Calculated properties

Within DFT (r2SCAN), the Ba-Mg-Pt-Zn compound BaMgPt₂Zn [I4̄m2] is found to have a 5p orbital population per Ba atom (occupied states) of 6.0, a mean energy of the filled barium 5p states measured from the Fermi level of -13.43 eV, a 5d orbital population per Pt atom (occupied states) of 9.5, a mean energy of the filled platinum 5d states measured from the Fermi level of -3.05 eV, a 3d orbital population per Zn atom (occupied states) of 10 and a mean energy of the filled zinc 3d states measured from the Fermi level of -7.20 eV. Within DFT (r2SCAN), the Ni-Sn compound Ni₅Sn₇ [I4mm] is found to have a 3d orbital population per Ni atom (occupied states) of 9.0, a mean energy of the filled nickel 3d states measured from the Fermi level of -2.29 eV, a 5s orbital population per Sn atom (occupied states) of 1.5, a mean energy of the filled tin 5s states measured from the Fermi level of -7.87 eV, a 5p orbital population per Sn atom (occupied states) of 2.7 and a mean energy of the filled tin 5p states measured from the Fermi level of -4.12 eV. Eu₂PdH₄ (europium palladium hydride) [Pnma] was studied in DFT (r2SCAN), where its 1s orbital population per H atom (occupied states) equals 1.1 and its hydrogen 1s band centre (filled states only, valence band top at zero) equals -5.22 eV. Within r2SCAN+rVV10, Ba₃Sn₂N₂ (barium tin nitride) [P2₁/m] is found to have a 5p orbital population per Ba atom (occupied states) of 5.9, a mean energy of the filled barium 5p states measured from the Fermi level of -13.11 eV, a 5s orbital population per Sn atom (occupied states) of 1.5, a mean energy of the filled tin 5s states measured from the Fermi level of -6.69 eV, a 5p orbital population per Sn atom (occupied states) of 2.7 and a mean energy of the filled tin 5p states measured from the Fermi level of -1.84 eV. quaternary Heusler MnFeNiGa [F-43m] was studied in DFT (r2SCAN), where its 3d orbital population per Mn atom (occupied states) equals 5.7, its mean energy of the filled manganese 3d states measured from the Fermi level equals -2.60 eV, its 3d orbital population per Fe atom (occupied states) equals 6.9, its mean energy of the filled iron 3d states measured from the Fermi level equals -2.11 eV, its 3d orbital population per Ni atom (occupied states) equals 8.9 and its mean energy of the filled nickel 3d states measured from the Fermi level equals -2.18 eV. Within DFT (r2SCAN), CdHgOSe [Pca2₁] is found to have a 4p orbital population per Se atom (occupied states) of 5.0 and a mean energy of the filled selenium 4p states measured from the Fermi level of -1.90 eV. Within DFT (r2SCAN), N₂Sc₄Te₃ [Pnma] is found to have a 5p orbital population per Te atom (occupied states) of 4.8 and a tellurium 5p band centre (filled states only, valence band top at zero) of -2.22 eV. the Ba-Au-Ga compound BaAuGa₂ [R3̄m] was studied in DFT (r2SCAN), where its 5p orbital population per Ba atom (occupied states) equals 5.9, its mean energy of the filled barium 5p states measured from the Fermi level equals -13.73 eV, its 5d orbital population per Au atom (occupied states) equals 9.5, its mean energy of the filled gold 5d states measured from the Fermi level equals -5.02 eV, its 4s orbital population per Ga atom (occupied states) equals 1.4 and its mean energy of the filled gallium 4s states measured from the Fermi level equals -5.83 eV.